Q: What does HSE03 give for Hf2S [#194]?
A: The DOS near E_F (about ±0.4 eV) is 0.369 states/eV per atom.

Q: What does r2SCAN give for Co substituting for Pt (site 4 of 5) in Pt5Cu3 [P1] (1 in 15)?
A: The DOS near E_F (about ±0.4 eV) is 0.770 states/eV per atom, the spin polarization ratio near the Fermi energy is -5.51 %, the net spin magnetisation per cell is 3.08 μB and the highest spin moment of any atom is 2.253 μB.

Task: estimate the r2SCAN result for CuAl2-type Cr2B.
Answer: DOS near E_F (about ±0.4 eV) 0.747 states/eV per atom

Q: What does HSE06 give for the In_Zn defect in GaZnMg [#187] (1 out of 12)?
A: The DOS near E_F (about ±0.4 eV) is 0.252 states/eV per atom.

Q: What does r2SCAN give for the neutral O_i defect in AuSrAs [#187] (36-site supercell)?
A: The DOS near E_F (about ±0.4 eV) is 0.102 states/eV per atom.

Task: estimate the r2SCAN result for the Cu_Co defect in Heusler SnCo2Mn (1 out of 16).
Answer: DOS near E_F (about ±0.4 eV) 0.423 states/eV per atom, spin polarization ratio near the Fermi energy 11.50 % and highest spin moment of any atom 3.534 μB

Task: estimate the PBEsol result for the Hf_Sr defect (next to 3 Au and 4 Cu) in CuAuSr2 [#11] (1 out of 16).
Answer: DOS near E_F (about ±0.4 eV) 0.572 states/eV per atom

Task: estimate the PBEsol result for Ta3Sn [Pm-3n].
Answer: DOS near E_F (about ±0.4 eV) 0.974 states/eV per atom